Calculated properties

Ba2MgSbO6 (space group Fm-3m) by r²SCAN -> electronic DOS in a window of about ±0.4 eV centered on the Fermi energy 0.658 states/eV per atom
molybdenum, Sr_{Mo} defect, 6.25% Sr by r²SCAN -> electronic DOS in a window of about ±0.4 eV centered on the Fermi energy 0.610 states/eV per atom
TaHfK2O6 (space group Fm-3m, no. 225), Y_{K} defect, 1 in 8 by TM -> electronic DOS in a window of about ±0.4 eV centered on the Fermi energy 0.354 states/eV per atom
GaIr2 (space group P2/m, no. 10), Rh_{Ir} defect (next to 6 Ga and 7 Ir), 1 in 16 by HSE06 -> electronic DOS in a window of about ±0.4 eV centered on the Fermi energy 0.354 states/eV per atom
ScPd14Ag (space group P4/mmm), neutral Pd vacancy (site 1 of 5), 32-atom cell by r²SCAN -> electronic DOS in a window of about ±0.4 eV centered on the Fermi energy 1.086 states/eV per atom
W5GeSi9 (space group I4mm), Ti substituting for W (site 3 of 5), 10% Ti by optB88-vdW -> electronic DOS in a window of about ±0.4 eV centered on the Fermi energy 0.205 states/eV per atom
Ga4Ru3FeIn4 (space group Imm2, no. 44) by GGA-PBEsol -> electronic DOS in a window of about ±0.4 eV centered on the Fermi energy 0.497 states/eV per atom, spin polarization near the Fermi level 7.80 %, largest local spin magnetic moment μ_spin 1.220 Bohr magnetons
CoCaBaN2 (space group C2/m, no. 12), S_{N} defect (5-fold site), 25% S by LDA -> electronic DOS in a window of about ±0.4 eV centered on the Fermi energy 0.581 states/eV per atom, spin polarization near the Fermi level -19.39 %, net spin magnetisation per cell 1.403 Bohr magnetons, largest local spin magnetic moment μ_spin 0.564 Bohr magnetons
Zr4O (space group Pm-3m, no. 221), neutral V_{Zr} defect (14-fold site), 40-atom cell by GGA-PBEsol -> electronic DOS in a window of about ±0.4 eV centered on the Fermi energy 0.837 states/eV per atom
In2RhMg (space group Cmcm, no. 63), neutral V_{In} defect, 24-atom cell by GGA-PBEsol -> electronic DOS in a window of about ±0.4 eV centered on the Fermi energy 0.403 states/eV per atom
Ti2WAl (space group Fm-3m), Nb substituting for Ti, 1 in 16 by GGA-PBEsol -> electronic DOS in a window of about ±0.4 eV centered on the Fermi energy 0.664 states/eV per atom
SrPd3P (space group C2/m), Au substituting for Pd (12-fold site), 1 in 18 by LDA -> electronic DOS in a window of about ±0.4 eV centered on the Fermi energy 0.411 states/eV per atom
SnCu2Te3 (space group Cm, no. 8), Li_{Sn} defect, 1 in 5 by GGA-PBEsol -> electronic DOS in a window of about ±0.4 eV centered on the Fermi energy 0.339 states/eV per atom
ScGaAl (space group Pnma) by LDA -> electronic DOS in a window of about ±0.4 eV centered on the Fermi energy 0.563 states/eV per atom
In3N2P (space group Cmc21, no. 36), Mg_{In} defect (site 3 of 3), 1 in 12 by r²SCAN -> electronic DOS in a window of about ±0.4 eV centered on the Fermi energy 0.102 states/eV per atom
Pd4Mo (space group I4/m, no. 87), neutral V_{Mo} defect, 30-atom cell by HISS -> electronic DOS in a window of about ±0.4 eV centered on the Fermi energy 0.545 states/eV per atom
L12 Ru3Nb, Pt_{Ru} defect, 1 in 24 by SG4 -> electronic DOS in a window of about ±0.4 eV centered on the Fermi energy 1.061 states/eV per atom
Al6CoSi2 (space group P31m, no. 157), Ni_{Si} defect, 1 in 12 by HSE06 -> electronic DOS in a window of about ±0.4 eV centered on the Fermi energy 0.205 states/eV per atom
Ag7Au4Sb (space group C2/m, no. 12), neutral Ag_{i} defect, 36-atom cell by GGA-PBEsol -> electronic DOS in a window of about ±0.4 eV centered on the Fermi energy 0.263 states/eV per atom
AlW5N6 (space group P3m1, no. 156), neutral V_{W} defect (site 1 of 5), 48-atom cell by GGA-PBEsol -> electronic DOS in a window of about ±0.4 eV centered on the Fermi energy 0.494 states/eV per atom
iron(II,III) oxide (space group Fd-3m, no. 227), Br_{Fe} defect (4-fold site), 1 in 12 by HSE06 -> electronic DOS in a window of about ±0.4 eV centered on the Fermi energy 0.061 states/eV per atom, spin polarization near the Fermi level -99.98 %, net spin magnetisation per cell 29 Bohr magnetons, largest local spin magnetic moment μ_spin 4.037 Bohr magnetons
RuCaB (space group P4/nmm, no. 129), neutral V_{B} defect, 24-atom cell by r²SCAN -> electronic DOS in a window of about ±0.4 eV centered on the Fermi energy 0.677 states/eV per atom
D011 nickel trialuminide by optB88-vdW -> electronic DOS in a window of about ±0.4 eV centered on the Fermi energy 0.288 states/eV per atom
Mo3TiZr2N6 (space group P312, no. 149), O_{N} defect, 1 in 18 by GGA-PBEsol -> electronic DOS in a window of about ±0.4 eV centered on the Fermi energy 0.343 states/eV per atom
Nb2Ti3ZrSb2 (space group I4mm, no. 107) by WC -> electronic DOS in a window of about ±0.4 eV centered on the Fermi energy 0.804 states/eV per atom
Sc2Ba3O7 (space group I4/mmm, no. 139) by LDA -> electronic DOS in a window of about ±0.4 eV centered on the Fermi energy 0.950 states/eV per atom
Hf2Zr5C3N4 (space group Cm) by r²SCAN+D3(BJ)+SOC -> electronic DOS in a window of about ±0.4 eV centered on the Fermi energy 0.219 states/eV per atom
Chevrel-phase Mo6KS8, neutral H_{i} defect, 30-atom cell by HSE06 -> electronic DOS in a window of about ±0.4 eV centered on the Fermi energy 0.444 states/eV per atom
La3Te2S (space group P-3m1, no. 164), neutral V_{S} defect, 24-atom cell by vdW-DF-C09 -> electronic DOS in a window of about ±0.4 eV centered on the Fermi energy 0.696 states/eV per atom
CePtIn (space group P-62m) by r²SCAN (remark: doubtful: the average over energy may be far from the value at the Fermi level itself, and can even change the other way) -> electronic DOS in a window of about ±0.4 eV centered on the Fermi energy 3.322 states/eV per atom
Zr3RuRh2 (space group P4/mmm), Mn substituting for Ru, 1 in 4 by r²SCAN -> electronic DOS in a window of about ±0.4 eV centered on the Fermi energy 0.724 states/eV per atom
SnSi3C2Ge2 (space group P3m1, no. 156), neutral V_{Si} defect (site 6 of 6), 48-atom cell by HSE06 -> electronic DOS in a window of about ±0.4 eV centered on the Fermi energy 0.094 states/eV per atom